When Be_{Si} in 3C-silicon carbide in F4̄3m, #216 is calculated with HSE06 hybrid DFT, the nearest-neighbour distance d_NN of Be (neighbour: C), charge 0 is 1.78 Å, the Be displacement from the ideal lattice site, charge state 0 is 0.19 Å, the nearest-neighbour distance d_NN of Be (neighbour: C), charge -1 is 1.82 Å and the Be displacement from the ideal lattice site, charge state -1 is 0.24 Å.